First-principles data

r2SCAN meta-GGA gives ZnGeSiO5 (P21) a volumetric mass density of 3.73 g cm⁻³, a formation energy ΔEcp relative to the most competing phases of 43 meV per atom and an E_coh of 5.23 eV per atom.
r2SCAN meta-GGA gives HfMn₂C₂ (R-3m) a volumetric mass density of 9.19 g cm⁻³, a formation energy ΔEcp relative to the most competing phases of 158 meV per atom, an E_coh of 5.93 eV per atom and a N(EF) of 0.28 per eV per atom.
r2SCAN+U gives NiVF₄ (P-42₁m) a volumetric mass density of 4.36 g cm⁻³ and a formation energy ΔEcp relative to the most competing phases of 53 meV per atom.
r2SCAN+rVV10 gives BiCuVO₆ (P-1) a volumetric mass density of 5.97 g cm⁻³, a formation energy ΔEcp relative to the most competing phases of 68 meV per atom, an E_coh of 4.76 eV per atom and a N(EF) of 0.02 per eV per atom.
r2SCAN meta-GGA gives K₅HfO₃N (P2₁/c) a volumetric mass density of 2.27 g cm⁻³, a formation energy ΔEcp relative to the most competing phases of 38 meV per atom, an E_coh of 4.03 eV per atom and a N(EF) of 0.20 per eV per atom.
r2SCAN+rVV10 predicts that Zn₂Nb₂Se₅ (P3) has a volumetric mass density of 6.04 g cm⁻³, a formation energy ΔEcp relative to the most competing phases of 65 meV per atom, an E_coh of 4.26 eV per atom and a N(EF) of 0.10 per eV per atom.
r2SCAN meta-GGA predicts that Rb₂NiSe₃ (P-1) has a volumetric mass density of 4.31 g cm⁻³, a formation energy ΔEcp relative to the most competing phases of 2 meV per atom and an E_coh of 3.18 eV per atom.
r2SCAN meta-GGA gives Ge2WO5 (P-1) a volumetric mass density of 7.21 g cm⁻³ and an E_coh of 5.51 eV per atom.
r2SCAN meta-GGA predicts that Au₂InSn₂Si₃ (Pmma) has a volumetric mass density of 7.43 g cm⁻³, a formation energy ΔEcp relative to the most competing phases of 189 meV per atom, an E_coh of 3.64 eV per atom and a N(EF) of 0.25 per eV per atom.
r2SCAN+rVV10 gives Sn₂MoTe₅ (P3) a volumetric mass density of 6.60 g cm⁻³, a formation energy ΔEcp relative to the most competing phases of 48 meV per atom, an E_coh of 3.40 eV per atom and a N(EF) of 0.32 per eV per atom.
r2SCAN+rVV10 gives PtIn2Se5 (I-4m2) a volumetric mass density of 6.67 g cm⁻³, a formation energy ΔEcp relative to the most competing phases of 23 meV per atom and an E_coh of 3.68 eV per atom.
r2SCAN+rVV10 predicts that Cs4CuGaPo4 (I222) has a volumetric mass density of 5.61 g cm⁻³, a formation energy ΔEcp relative to the most competing phases of 45 meV per atom and an E_coh of 2.80 eV per atom.